Calculated properties

According to PBEsol on HSE06 geometries, a C vacancy (charge 0; 6.4 Å into the 4H-SiC from the interface at the Si face (0001) of 4H-SiC; nearest its centre are Si at 1.8 Å, Si at 1.8 Å and Si at 1.9 Å) in a stack of SiO₂ on the {0001} faces of 4H-SiC (remark: atoms' shifts narrowly missed their lab check; one small model of the interface) has a defect-induced ΔE_B(C 1s) (initial state, averaged over 2 atoms 3.1 Å from the defect center, lower of 2 distinct values there) of -0.06 eV, an initial-state contribution to the defect-induced C 1s binding-energy shift ΔE_B, averaged over 3 atoms 3.1 Å from the defect center (algebraically higher of 2 distinct shifts at that distance) of 0.00 eV, a defect-induced ΔE_B(C 1s) (initial state, averaged over 2 atoms 3.2 Å from the defect center, lower of 2 distinct values there) of -0.08 eV, a defect-induced C 1s core-level binding energy shift (initial-state approximation, single atom at 3.2 Å from the defect centre, higher-valued of 2 groups there) of -0.04 eV and an initial-state contribution to the defect-induced Si 2p binding-energy shift of an atom 3.2 Å from the defect's center of -0.01 eV.